| Compound | System | Functional | Remark | Result |
|---|---|---|---|---|
| AlN(10-10)-supported Mo_5 cluster (bare support) | most stable three-dimensional or standing geometry | r²SCAN+rVV10 | - | smallest Mo-Mo separation within the cluster 2.09 Å; shortest distance to a surface N atom 2.16 Å; Q_Bader of the cluster 0.68 e; Hirshfeld net spin population N↑ − N↓ of the cluster 0.0 μB; binding energy of the cluster to the surface, relative to the free cluster in the same frozen geometry (positive if bound) 8.96 eV |
| Al(111)-supported Mo3 cluster | energetically best arrangement flat on the substrate | r²SCAN+rVV10 | - | smallest Mo-Mo separation within the cluster 2.37 Å; shortest distance to a surface Al atom 2.56 Å; Hirshfeld net spin population N↑ − N↓ of the cluster 1.3 μB; binding energy of the cluster to the surface, relative to the free cluster in the same frozen geometry (positive if bound) 7.94 eV |
| Mo_2 cluster on α-cristobalite SiO2(101) with 4.9 single silanols per nm² | most stable three-dimensional or standing geometry | r²SCAN+rVV10 | - | smallest Mo-Mo separation within the cluster 2.01 Å; shortest distance to a surface O atom 2.42 Å; Q_Bader of the cluster 0.21 e; Hirshfeld net spin population N↑ − N↓ of the cluster 0.3 μB; binding energy of the cluster to the surface, relative to the free cluster in the same frozen geometry (positive if bound) 1.01 eV |
| Mo_6 cluster on TiN(111) with F at 100% of the next-layer N sites | most stable three-dimensional or standing geometry | r²SCAN+rVV10 | an idealized termination | smallest Mo-Mo separation within the cluster 2.22 Å; shortest distance to a surface F atom 2.21 Å; Q_Bader of the cluster 0.90 e; Hirshfeld net spin population N↑ − N↓ of the cluster 1.0 μB; binding energy of the cluster to the surface, relative to the free cluster in the same frozen geometry (positive if bound) 2.07 eV |
| TiC(100)-supported Mo_5 cluster (bare support) | energetically best arrangement flat on the substrate | r²SCAN+rVV10 | the program warned about an electronic state | smallest Mo-Mo separation within the cluster 2.27 Å; shortest distance to a surface C atom 1.95 Å; Q_Bader of the cluster 1.03 e; Hirshfeld net spin population N↑ − N↓ of the cluster 3.6 μB; binding energy of the cluster to the surface, relative to the free cluster in the same frozen geometry (positive if bound) 13.04 eV |
| 4-atom Mo cluster on bare C54-TiSi2(001) | energetically best arrangement flat on the substrate | r²SCAN+rVV10 | the thin slab distorts; the surface is metastable, as it has a lower form | smallest Mo-Mo separation within the cluster 2.39 Å; shortest distance to a surface Si atom 2.39 Å; Q_Bader of the cluster -0.77 e; Hirshfeld net spin population N↑ − N↓ of the cluster 1.4 μB; binding energy of the cluster to the surface, relative to the free cluster in the same frozen geometry (positive if bound) 12.69 eV |
| a 2-atom Mo cluster on bare α-MoO3(010) | lowest heaped or upright form | r²SCAN+rVV10 | an atom lies within the surface | smallest Mo-Mo separation within the cluster 2.28 Å; shortest distance to a surface O atom 1.91 Å; Q_Bader of the cluster 2.58 e; Hirshfeld net spin population N↑ − N↓ of the cluster 0.0 μB; binding energy of the cluster to the surface, relative to the free cluster in the same frozen geometry (positive if bound) 7.57 eV |
| W(110)-supported Mo6 cluster | energetically best arrangement flat on the substrate | r²SCAN+rVV10 | the program warned about an electronic state | smallest Mo-Mo separation within the cluster 2.50 Å; shortest distance to a surface W atom 2.52 Å; Q_Bader of the cluster -0.38 e; Hirshfeld net spin population N↑ − N↓ of the cluster 1.2 μB; binding energy of the cluster to the surface, relative to the free cluster in the same frozen geometry (positive if bound) 22.61 eV |
| GaN(10-10)-supported Mo_5 cluster (bare support) | energetically best arrangement flat on the substrate | r²SCAN+rVV10 | - | smallest Mo-Mo separation within the cluster 2.19 Å; shortest distance to a surface N atom 1.97 Å; Q_Bader of the cluster 1.94 e; Hirshfeld net spin population N↑ − N↓ of the cluster 1.9 μB; binding energy of the cluster to the surface, relative to the free cluster in the same frozen geometry (positive if bound) 12.04 eV |
| Mo_4 on clean β-Si3N4(0001) | energetically best arrangement flat on the substrate | r²SCAN+rVV10 | the surface is metastable, as it has a lower form; the flat form isn't level | smallest Mo-Mo separation within the cluster 2.14 Å; shortest distance to a surface N atom 2.03 Å; Q_Bader of the cluster 3.36 e; Hirshfeld net spin population N↑ − N↓ of the cluster 0.3 μB; binding energy of the cluster to the surface, relative to the free cluster in the same frozen geometry (positive if bound) 15.79 eV |
| a 6-atom Mo cluster on monolayer 1T-PtSe2 | lowest flat-lying form | r²SCAN+rVV10 | the flat form isn't level | smallest Mo-Mo separation within the cluster 2.14 Å; shortest distance to a surface Se atom 2.43 Å; Q_Bader of the cluster 1.81 e; Hirshfeld net spin population N↑ − N↓ of the cluster 0.5 μB; binding energy of the cluster to the surface, relative to the free cluster in the same frozen geometry (positive if bound) 6.03 eV |
| 3-atom Mo cluster on bare bixbyite In2O3(111) | lowest energy found, reactions with the surface allowed | r²SCAN+rVV10 | it reacts with the surface, and a lower structure may well be missing | smallest Mo-Mo separation within the cluster 2.50 Å; shortest distance to a surface O atom 1.78 Å; Q_Bader of the cluster 4.30 e; Hirshfeld net spin population N↑ − N↓ of the cluster 0.2 μB; binding energy of the cluster to the surface, relative to the free cluster in the same frozen geometry (positive if bound) 10.94 eV |
| a 3-atom Mo cluster on fluorinated α-Al2O3(0001), with 15.3 bridging F per nm² | lowest flat-lying form | r²SCAN+rVV10 | the flat form isn't level | smallest Mo-Mo separation within the cluster 2.11 Å; shortest distance to a surface F atom 2.60 Å; Q_Bader of the cluster 0.10 e; Hirshfeld net spin population N↑ − N↓ of the cluster 2.0 μB; binding energy of the cluster to the surface, relative to the free cluster in the same frozen geometry (positive if bound) 0.43 eV |
| ZrN(100)-supported Mo_4 cluster (bare support) | most stable three-dimensional or standing geometry | r²SCAN+rVV10 | - | smallest Mo-Mo separation within the cluster 2.28 Å; shortest distance to a surface N atom 2.09 Å; Q_Bader of the cluster -0.88 e; Hirshfeld net spin population N↑ − N↓ of the cluster 2.6 μB; binding energy of the cluster to the surface, relative to the free cluster in the same frozen geometry (positive if bound) 8.08 eV |
| a 6-atom Mo cluster on Ag(111) | lowest heaped or upright form | r²SCAN+rVV10 | - | smallest Mo-Mo separation within the cluster 2.31 Å; shortest distance to a surface Ag atom 2.77 Å; Q_Bader of the cluster 1.21 e; Hirshfeld net spin population N↑ − N↓ of the cluster 1.4 μB; binding energy of the cluster to the surface, relative to the free cluster in the same frozen geometry (positive if bound) 8.76 eV |
| 1T-SnS2-monolayer-supported Mo3 cluster | energetically best arrangement flat on the substrate | r²SCAN+rVV10 | the flat form isn't level | smallest Mo-Mo separation within the cluster 2.09 Å; shortest distance to a surface S atom 2.31 Å; Q_Bader of the cluster 1.77 e; Hirshfeld net spin population N↑ − N↓ of the cluster 0.1 μB; binding energy of the cluster to the surface, relative to the free cluster in the same frozen geometry (positive if bound) 6.48 eV |
| TaC(100)-supported Mo_2 cluster (bare support) | energetically best arrangement flat on the substrate | r²SCAN+rVV10 | - | smallest Mo-Mo separation within the cluster 2.23 Å; shortest distance to a surface C atom 1.99 Å; Q_Bader of the cluster 0.25 e; Hirshfeld net spin population N↑ − N↓ of the cluster 0.2 μB; binding energy of the cluster to the surface, relative to the free cluster in the same frozen geometry (positive if bound) 5.51 eV |
| a 6-atom Mo cluster on bare Si0.5Ge0.5(100), with buckled dimers (p(2×2)) | lowest flat-lying form | r²SCAN+rVV10 | the flat form isn't level | smallest Mo-Mo separation within the cluster 2.29 Å; shortest distance to a surface Si atom 2.47 Å; Q_Bader of the cluster 1.38 e; Hirshfeld net spin population N↑ − N↓ of the cluster 1.5 μB; binding energy of the cluster to the surface, relative to the free cluster in the same frozen geometry (positive if bound) 12.66 eV |
| 5-atom Mo cluster on hydroxylated monoclinic HfO2(-111), with 2.3 terminal OH and 2.3 bridging OH per nm² | energetically best arrangement flat on the substrate | r²SCAN+rVV10 | the flat form isn't level | smallest Mo-Mo separation within the cluster 2.08 Å; shortest distance to a surface O atom 2.08 Å; Q_Bader of the cluster 0.75 e; Hirshfeld net spin population N↑ − N↓ of the cluster 0.0 μB; binding energy of the cluster to the surface, relative to the free cluster in the same frozen geometry (positive if bound) 6.64 eV |
| a 4-atom Mo cluster on bare tetragonal W2N(001), of the β-Mo2N type | lowest heaped or upright form | GGA-PBEsol | the surface is metastable, as it has a lower form | smallest Mo-Mo separation within the cluster 2.34 Å; shortest distance to a surface N atom 2.09 Å; Q_Bader of the cluster 0.40 e; Hirshfeld net spin population N↑ − N↓ of the cluster 0.0 μB; binding energy of the cluster to the surface, relative to the free cluster in the same frozen geometry (positive if bound) 11.79 eV |
| supported Mo_4 on the bare CoSi2(111) surface terminated by the Si-Co-Si trilayer | energetically best arrangement flat on the substrate | r²SCAN+rVV10 | the flat form isn't level | smallest Mo-Mo separation within the cluster 2.55 Å; shortest distance to a surface Si atom 2.38 Å; Q_Bader of the cluster 0.95 e; Hirshfeld net spin population N↑ − N↓ of the cluster 2.6 μB; binding energy of the cluster to the surface, relative to the free cluster in the same frozen geometry (positive if bound) 15.89 eV |
| cluster of 2 molybdenum atoms on the (100) face of silicon (2×1 reconstruction), with one NH2 and one H coadsorbed on every dimer and all NH2 lined up on one side of the row | lowest energy found, reactions with the surface allowed | r²SCAN+rVV10 | may include a change of the surface itself; an atom lies within the surface; it reacts with the surface, and a lower structure may well be missing | smallest Mo-Mo separation within the cluster 2.19 Å; shortest distance to a surface H atom 1.70 Å; Q_Bader of the cluster 1.41 e; Hirshfeld net spin population N↑ − N↓ of the cluster 0.0 μB; binding energy of the cluster to the surface, relative to the free cluster in the same frozen geometry (positive if bound) 5.02 eV |
| a 3-atom Mo cluster on bare cubic TaN(100), distorted | lowest flat-lying form | GGA-PBEsol | a soft, vacancy-free slab, unlike the real crystal | smallest Mo-Mo separation within the cluster 2.37 Å; shortest distance to a surface N atom 1.97 Å; Q_Bader of the cluster 0.24 e; Hirshfeld net spin population N↑ − N↓ of the cluster 0.0 μB; binding energy of the cluster to the surface, relative to the free cluster in the same frozen geometry (positive if bound) 9.28 eV |
| Ir(111)-supported Mo3 cluster | energetically best arrangement flat on the substrate | r²SCAN+rVV10 | - | smallest Mo-Mo separation within the cluster 2.46 Å; shortest distance to a surface Ir atom 2.51 Å; Q_Bader of the cluster 1.64 e; Hirshfeld net spin population N↑ − N↓ of the cluster 0.0 μB; binding energy of the cluster to the surface, relative to the free cluster in the same frozen geometry (positive if bound) 12.19 eV |
| a 5-atom Mo cluster on bare β-Mo2N(001) | lowest heaped or upright form | GGA-PBEsol | - | smallest Mo-Mo separation within the cluster 2.35 Å; shortest distance to a surface N atom 2.07 Å; Q_Bader of the cluster 0.57 e; Hirshfeld net spin population N↑ − N↓ of the cluster 0.0 μB; binding energy of the cluster to the surface, relative to the free cluster in the same frozen geometry (positive if bound) 13.38 eV |
| Mo_5 on graphene | most stable three-dimensional or standing geometry | r²SCAN+rVV10 | - | smallest Mo-Mo separation within the cluster 2.21 Å; shortest distance to a surface C atom 2.29 Å; Q_Bader of the cluster 1.26 e; Hirshfeld net spin population N↑ − N↓ of the cluster 2.1 μB; binding energy of the cluster to the surface, relative to the free cluster in the same frozen geometry (positive if bound) 3.39 eV |